{"compound": "BP (F-43m) with C on 6.25% of the B sites (2.7×10²¹ cm⁻³)", "system": "periodic array of neutral dopants, at the undoped r2SCAN lattice, no spin-orbit coupling", "method": "LAK on r2SCAN geometries", "remark": "not checked against measurements", "penetration of the Fermi level into the conduction band of the impurity-free host with as many electrons in a uniform positive background [eV]": 0.462}